Simulation summary

crystal & space group & functional & theoretical Eg [eV] \\
\hline
Ta₂O₃F₄ & P4/m & DFT-HSE06 & 5.4 \\
NaLaO₂ & R3̄m & DD-RSH-CAM with spin-orbit coupling & 6.9 \\
NaBePO₄ & P2₁/c & r2SCAN+rVV10 & 6.2 \\
LaCuTe₂ & P3m1 & DFT-HSE06 & 1.3 \\
BaAu₂O₂ & I4₁/amd & DFT-HSE06 & 2.6 \\
Hg2InSe3I & P1 & r2SCAN+rVV10 & 1.0 \\
TiOsS & F4̄3m & DFT-HSE06 & 0.0 \\
Ga2SiAs2 & Imm2 & DD-r2SCANH with spin-orbit coupling & 1.5 \\
ordered ZnSe₀.₂₅S₀.₇₅ & P4̄3m & DFT-r2SCAN & 2.4 \\
wurtzite NH₄F & - & DFT-HSE06 & 7.8 \\
ThIn & Cmcm & DFT-r2SCAN & 0.0 \\
AgScS₂ & Fd3̄m & DFT-HSE06 & 2.4 \\
Cs₃InP₂ & Ibam & DFT-HSE06 & 1.4 \\
NaH & Fm3̄m & DFT-HSE06 & 4.9 \\
BaCaSn & Pnma & DFT-r2SCAN & 0.5 \\
Rb₂Hg₃Se₄ & P1̄ & G0W0 with spin-orbit coupling & 2.2 \\